Task: estimate the r²SCAN+rVV10//rev-vdW-DF2 result for the crystal of [Sc(hfac)3] (molecular solid, space group: P-3, formula units per primitive cell: 6, packing: hypothetical, from the Mo analog) (remark: the same calculation in rev-vdW-DF2 missed its lab check on differences between like compounds; melting and decomposition are ignored; a very soft mode may overstate the entropy and pressure).
Answer: common logarithm of the equilibrium vapor pressure in Pa at 100 °C 0.6

Q: What does PBE0-D4//rev-vdW-DF2 give for solid Ga2(C11H23NO3)2(Me)2 (C11H23NO3 has SMILES COCCN(CC(C)(C)[O-])CC(C)(C)[O-]) (1-formula-unit primitive cell of a hypothetical P-1 molecular crystal, packed as in the analogous Al compound) (remark: the same calculation in rev-vdW-DF2 missed its lab check on differences between like compounds; melting and decomposition are ignored; this method overstates metal-organics' vapor pressures, on average over tenfold)?
A: The common logarithm of the equilibrium vapor pressure in Pa at 25 °C is -6.6, the common logarithm of the equilibrium vapor pressure in Pa at 175 °C is 2.6, the common logarithm of the equilibrium vapor pressure in Pa at 225 °C is 4.4, the common logarithm of the equilibrium vapor pressure in Pa at 275 °C is 5.8 and the sublimation temperature at 1 Torr vapor pressure is 438 K.

Q: What does PBE0-D4//rev-vdW-DF2 give for solid C8H20Sb2 (SMILES C[CH2][Sb]([CH2]C)[Sb]([CH2]C)[CH2]C) (molecular crystal in the P21/c structure, primitive cell of 4 formula units) (remark: the same calculation in rev-vdW-DF2 missed its lab check on differences between like compounds; melting and decomposition are ignored; the crystal's bond lengths may be wrong, to judge by measurements; the crystal's vibrations may need more k-points; the crystal's structure is less sure, from a coarse mesh)?
A: The common logarithm of the equilibrium vapor pressure in Pa at 25 °C is -1.3, the common logarithm of the equilibrium vapor pressure in Pa at 100 °C is 2.2, the common logarithm of the equilibrium vapor pressure in Pa at 150 °C is 3.8, the common logarithm of the equilibrium vapor pressure in Pa at 200 °C is 5.1 and the sublimation temperature at 1 Torr vapor pressure is 372 K.

Q: What does r²SCAN+rVV10//rev-vdW-DF2 give for solid Pt(C9H12F6NO2)2 (C9H12F6NO2 has SMILES COCCN=C(C)CC([O-])(C(F)(F)F)C(F)(F)F) (1-formula-unit primitive cell of a hypothetical P-1 molecular crystal, packed as in the analogous Pd compound) (remark: the same calculation in rev-vdW-DF2 missed its lab check on differences between like compounds; melting and decomposition are ignored)?
A: The common logarithm of the equilibrium vapor pressure in Pa at 25 °C is -12.8, the common logarithm of the equilibrium vapor pressure in Pa at 175 °C is -2.2, the common logarithm of the equilibrium vapor pressure in Pa at 225 °C is -0.1, the common logarithm of the equilibrium vapor pressure in Pa at 275 °C is 1.6 and the sublimation temperature at 1 Torr vapor pressure is 567 K.

Task: estimate the rev-vdW-DF2 result for solid Cu2(C7H12N3)2 (C7H12N3 has SMILES C1CN=C2[N-]CCCN2C1) (molecular crystal in the P21/c structure, primitive cell of 2 formula units) (remark: this method missed its lab check on differences between like compounds; melting and decomposition are ignored; this method overstates metal-organics' vapor pressures, on average over tenfold; this functional's sublimation energies depend on the pseudopotentials).
Answer: common logarithm of the equilibrium vapor pressure in Pa at 250 °C 0.5

Q: What does r²SCAN-D4//rev-vdW-DF2 give for solid Ho(O2CtBu)3 (chain structure, space group P63/m, an ordered model of a disordered crystal) (remark: the same calculation in rev-vdW-DF2 missed its lab check on differences between like compounds; melting and decomposition are ignored; this method overstates metal-organics' vapor pressures, on average over tenfold; the volume may be wrong, to judge by measurements; a very soft mode may overstate the entropy and pressure)?
A: The common logarithm of the equilibrium vapor pressure in Pa at 25 °C is -22.1, the common logarithm of the equilibrium vapor pressure in Pa at 375 °C is 1.0, the common logarithm of the equilibrium vapor pressure in Pa at 425 °C is 2.4, the common logarithm of the equilibrium vapor pressure in Pa at 475 °C is 3.7 and the sublimation temperature at 1 Torr vapor pressure is 686 K.

Q: What does rev-vdW-DF2 give for solid Mg(C5Me5)(C2H12B2N)(thf) (C2H12B2N has SMILES [BH3-][N+]([BH3-])(C)C) (molecular crystal, space group P21/c, 4 formula units per primitive cell) (remark: this method missed its lab check on differences between like compounds; melting and decomposition are ignored; this method overstates metal-organics' vapor pressures, on average over tenfold; this functional's sublimation energies depend on the pseudopotentials)?
A: The common logarithm of the equilibrium vapor pressure in Pa at 25 °C is -5.3, the common logarithm of the equilibrium vapor pressure in Pa at 125 °C is 0.5, the common logarithm of the equilibrium vapor pressure in Pa at 175 °C is 2.4, the common logarithm of the equilibrium vapor pressure in Pa at 225 °C is 3.9 and the sublimation temperature at 1 Torr vapor pressure is 440 K.

Q: What does r²SCAN+rVV10//rev-vdW-DF2 give for solid Pb(C9H16NS2)2 (C9H16NS2 has SMILES CCN(C(=S)[S-])C1CCCCC1) (molecular crystal in the P-1 structure, primitive cell of 2 formula units) (remark: the same calculation in rev-vdW-DF2 missed its lab check on differences between like compounds; melting and decomposition are ignored)?
A: The common logarithm of the equilibrium vapor pressure in Pa at 25 °C is -15.5, the common logarithm of the equilibrium vapor pressure in Pa at 275 °C is 0.3, the common logarithm of the equilibrium vapor pressure in Pa at 325 °C is 1.8, the common logarithm of the equilibrium vapor pressure in Pa at 375 °C is 3.2 and the sublimation temperature at 1 Torr vapor pressure is 608 K.

Q: What does rev-vdW-DF2 give for solid C15H30N3S6Sb (SMILES CCN(CC)C(=S)[S][Sb]([S]C(=S)N(CC)CC)[S]C(=S)N(CC)CC) (molecular solid, space group P21/c, 4 f.u. per primitive cell, ordered approximation to the disordered crystal) (remark: this method missed its lab check on differences between like compounds; melting and decomposition are ignored; a very soft mode may overstate the entropy and pressure; this functional's sublimation energies depend on the pseudopotentials)?
A: The common logarithm of the equilibrium vapor pressure in Pa at 25 °C is -15.4, the common logarithm of the equilibrium vapor pressure in Pa at 275 °C is 0.7, the common logarithm of the equilibrium vapor pressure in Pa at 325 °C is 2.3, the common logarithm of the equilibrium vapor pressure in Pa at 375 °C is 3.6 and the sublimation temperature at 1 Torr vapor pressure is 593 K.

Task: estimate the r²SCAN-D4//rev-vdW-DF2 result for solid Ba2(C9H19N4)4 (C9H19N4 has SMILES CC(=CC(C)=NN(C)C)[N-]N(C)C) (molecular crystal, space group P-1, 1 formula unit per primitive cell) (remark: the same calculation in rev-vdW-DF2 missed its lab check on differences between like compounds; melting and decomposition are ignored; this method overstates metal-organics' vapor pressures, on average over tenfold; a very soft mode may overstate the entropy and pressure).
Answer: common logarithm of the equilibrium vapor pressure in Pa at 25 °C -8.5, common logarithm of the equilibrium vapor pressure in Pa at 175 °C 1.6, common logarithm of the equilibrium vapor pressure in Pa at 225 °C 3.5, common logarithm of the equilibrium vapor pressure in Pa at 275 °C 5.1 and sublimation temperature at 1 Torr vapor pressure 462 K

Q: What does PBE0-D4//rev-vdW-DF2 give for solid Mn(hfac)2(C3H6O)2 (C3H6O has SMILES CC(C)=O) (molecular crystal, space group Cc, an ordered model of a disordered crystal) (remark: the same calculation in rev-vdW-DF2 missed its lab check on differences between like compounds; melting and decomposition are ignored; this method overstates metal-organics' vapor pressures, on average over tenfold; a very soft mode may overstate the entropy and pressure)?
A: The common logarithm of the equilibrium vapor pressure in Pa at 25 °C is -0.9, the common logarithm of the equilibrium vapor pressure in Pa at 75 °C is 2.4, the common logarithm of the equilibrium vapor pressure in Pa at 125 °C is 4.8, the common logarithm of the equilibrium vapor pressure in Pa at 175 °C is 6.7 and the sublimation temperature at 1 Torr vapor pressure is 343 K.

Task: estimate the r²SCAN+rVV10//rev-vdW-DF2 result for solid Fe(C10H12O)(CO)3 (C10H12O has SMILES CC(=O)C=CC1=CCCC=C1) (molecular crystal in the P21/c structure, primitive cell of 4 formula units) (remark: the same calculation in rev-vdW-DF2 missed its lab check on differences between like compounds; melting and decomposition are ignored).
Answer: common logarithm of the equilibrium vapor pressure in Pa at 25 °C -4.0, common logarithm of the equilibrium vapor pressure in Pa at 75 °C -1.0, common logarithm of the equilibrium vapor pressure in Pa at 125 °C 1.3, common logarithm of the equilibrium vapor pressure in Pa at 175 °C 3.0 and sublimation temperature at 1 Torr vapor pressure 421 K

Q: What does r²SCAN+rVV10//rev-vdW-DF2 give for solid Re(Me)4O (molecular crystal in the C2/c structure, primitive cell of 2 formula units) (remark: the same calculation in rev-vdW-DF2 missed its lab check on differences between like compounds; melting and decomposition are ignored)?
A: The common logarithm of the equilibrium vapor pressure in Pa at -50 °C is -2.5, the common logarithm of the equilibrium vapor pressure in Pa at 0 °C is 0.6, the common logarithm of the equilibrium vapor pressure in Pa at 25 °C is 1.8, the common logarithm of the equilibrium vapor pressure in Pa at 50 °C is 2.8 and the sublimation temperature at 1 Torr vapor pressure is 306 K.

Task: estimate the PBE0-D4//rev-vdW-DF2 result for solid C12H27S3Sb (SMILES CC(C)(C)[S][Sb]([S]C(C)(C)C)[S]C(C)(C)C) (molecular crystal, space group P63, 2 formula units per primitive cell, an ordered model of a disordered crystal) (remark: the same calculation in rev-vdW-DF2 missed its lab check on differences between like compounds; melting and decomposition are ignored).
Answer: common logarithm of the equilibrium vapor pressure in Pa at 25 °C -1.6, common logarithm of the equilibrium vapor pressure in Pa at 100 °C 2.3, common logarithm of the equilibrium vapor pressure in Pa at 150 °C 4.1, common logarithm of the equilibrium vapor pressure in Pa at 200 °C 5.5 and sublimation temperature at 1 Torr vapor pressure 370 K